compound	space group	method	remark	calculated VBM–CBM gap [eV]
triclinic GaPdF<sub>6</sub>	P-1	hybrid DFT (HSE06)	-	2.75
orthorhombic SnMnLiS<sub>4</sub>	Imma	hybrid DFT (HSE06)	-	1.00
C6H7N5O4S	P-1	hybrid DFT (HSE06)	-	4.43
trigonal FeCeI<sub>6</sub>	P-31m	hybrid DFT (HSE06)	-	1.55
Ho5S7	C2/m	DFT (r2SCAN)	4f levels left out	0.00
tetragonal Hf₆AlSn	P4/mmm	DFT (r2SCAN)	-	0.00
monoclinic PuLiCl<sub>5</sub>	C2/c	hybrid DFT (HSE06)	-	2.63
Li2MgNpSe4	P2/m	hybrid DFT (HSE06)	-	1.92
monoclinic Mo<sub>4</sub>LaRb<sub>5</sub>O<sub>16</sub>	P2/m	hybrid DFT (HSE06)	-	5.41
rhombohedral AuNiF<sub>6</sub>	R-3	hybrid DFT (HSE06)	-	1.94
tetragonal Au<sub>2</sub>Tb<sub>5</sub>Sb	I4/mcm	DFT (r2SCAN)	4f levels left out	0.00
Ni3PoO6	R3	hybrid DFT (HSE06)	-	1.28
triclinic NaCs<sub>2</sub>IF<sub>6</sub>	P-1	hybrid DFT (HSE06)	-	4.93
monoclinic Ga<sub>2</sub>In<sub>5</sub>Y<sub>4</sub>	P2/m	DFT (r2SCAN)	-	0.00
orthorhombic Ba<sub>5</sub>Se<sub>4</sub>S	Immm	hybrid DFT (HSE06)	-	2.84
KLa(NH2)4	C2/c	hybrid DFT (HSE06)	-	4.02
tetragonal AuCu<sub>2</sub>Pd	I4/mmm	DFT (r2SCAN)	-	0.00
cubic Co<sub>3</sub>NiSe<sub>4</sub>	P-43m	hybrid DFT (HSE06)	-	0.60
monoclinic Pu<sub>2</sub>MnLi<sub>3</sub>S<sub>6</sub>	C2/m	hybrid DFT (HSE06)	-	0.17
Bi2CdTcO6	R3	hybrid DFT (HSE06)	-	2.54
triclinic C<sub>10</sub>H<sub>12</sub>N<sub>4</sub>O<sub>2</sub>SZn	P-1	hybrid DFT (HSE06)	-	2.88
Tl3NbSe4	I-43m	hybrid DFT (HSE06)	-	2.61
tetragonal MnCo<sub>2</sub>S<sub>4</sub>	P4<sub>1</sub>22	hybrid DFT (HSE06)	-	0.00
tetragonal FeMnV<sub>6</sub>	P4/mmm	DFT (r2SCAN)	-	0.00
triclinic C<sub>18</sub>H<sub>15</sub>ClN<sub>2</sub>O<sub>2</sub>	P-1	hybrid DFT (HSE06)	-	4.06
monoclinic PuSrLiSe<sub>3</sub>	P2<sub>1</sub>/m	r2SCAN+rVV10	-	0.49
monoclinic SnAg<sub>2</sub>F<sub>7</sub>	C2/c	hybrid DFT (HSE06)	-	0.74
YP5	P21/m	GW (G0W0 from r2SCAN)	-	0.78
BaBPO5	P3221	DFT (r2SCAN)	-	6.40
Na2MnP5O15	P21/m	hybrid DFT (HSE06)	-	3.58
monoclinic BeBiF<sub>5</sub>	C2/c	hybrid DFT (HSE06)	-	5.77
K3Ag3Nb2S8	C2/c	r2SCAN+rVV10	-	2.18